{"compound": "gas-phase reaction TiCl4 + H2O → TiCl3(OH) + HCl", "method": "PBE0-D3(BJ)", "remark": "not checked against measurements", "ΔH_298K for the reaction [kJ/mol]": 13.2, "reaction entropy change at 298 K, 1 bar [J/(mol K)]": 28}
{"compound": "tetragonal (P42/nmc) ZrO2 with Y on 6.25% of the cation sites and Nb on 6.25% of the cation sites", "system": "stress-free, one quasi-random Zr28Y2Nb2O64 cell", "method": "r²SCAN+rVV10", "remark": "this method missed its lab check", "orientationally averaged static dielectric constant, clamped cell": 43.8, "ε_min^S (static, smallest principal value)": 20.3, "intermediate principal static κ at fixed strain": 51.9, "largest principal static dielectric constant at fixed strain": 59.1}
{"compound": "polar orthorhombic (Pca21) HfO2 with Sn on 12.5% of the cation sites", "system": "stress-free, one quasi-random Hf28Sn4O64 cell", "method": "r²SCAN+rVV10", "mean Z* of Sn [e]": 4.54, "mean Z* of Hf [e]": 5.18, "mean Z* of O [e]": -2.55}
{"compound": "Pca2₁ Hf0.5Zr0.5O2 with 6.25% Al on cation sites, compensated by vacancies on 1.56% of O sites", "system": "Hf15Zr15Al2O63 SQS supercell, one configuration, matched to the polar phase's (001) plane at -1% biaxial strain, own lowest-energy orientation", "method": "r²SCAN+rVV10", "effective coordination of O atoms": 3.3, "mean bond distance of O to its bonded neighbours [angstrom]": 2.108}
{"compound": "α-quartz GeO2", "space_group": "P3121", "system": "Zn on Ge's site", "method": "HSE06", "remark": "this charge state isn't settled", "nearest-neighbour Zn–O distance, charge state +4 [angstrom]": 1.99, "Zn displacement from the ideal lattice site, charge state +4 [angstrom]": 2.47, "nearest-neighbour Zn–O distance, charge state +2 [angstrom]": 1.83, "Zn displacement from the ideal lattice site, charge state +2 [angstrom]": 1.94, "nearest-neighbour Zn–O distance, charge state -1 [angstrom]": 1.87, "Zn displacement from the ideal lattice site, charge state -1 [angstrom]": 0.37}
{"compound": "amorphous Si3N4 with 4.3 NH2 and 4.3 NH per nm²", "system": "reaction toluidine → C7H8N* + H* (by N-H scission, opening one of the surface's Si-N bonds; toluidine = p-toluidine), 1.16 nm² cell, gas at 10 Pa", "method": "transition-state theory on r²SCAN+rVV10", "remark": "this method missed its lab check on sticking probabilities; its edge-sharing tetrahedra may be unusually reactive; one patch of a glass that a learned potential made; the slab has a lower form", "activation energy of the reaction from the adsorbed state, from the local Arrhenius slope at 250 °C [eV]": 1.52, "log10 of the first-order pre-exponential factor for reaction of the adsorbed species in s⁻¹ at 250 °C": 12.0, "log k (base 10, k in s⁻¹) for the surface reaction from the adsorbed state at 250 °C": -2.6, "base-10 logarithm of the reverse rate coefficient in s⁻¹ at 250 °C": -5.9, "log10 γ (γ = reaction probability per collision) at 250 °C": -13.0}
{"compound": "the gas-phase dissociative ionization e⁻ + Pt(CO)2(NH3) → Pt(CO)2 + NH3⁺ + 2 e⁻", "method": "B2GP-PLYP-D3(BJ)//ωB97X-D3(BJ)", "remark": "not checked against measurements", "reaction threshold energy from thermochemistry at 0 K [eV]": 10.55}
{"compound": "reaction H2* → 2 H* on Si-terminated C54-TiSi2(111)", "method": "RPBE//rev-vdW-DF2", "remark": "not checked against measurements", "surface reaction energy ΔE, each adsorbate in its own cell [eV]": -0.26}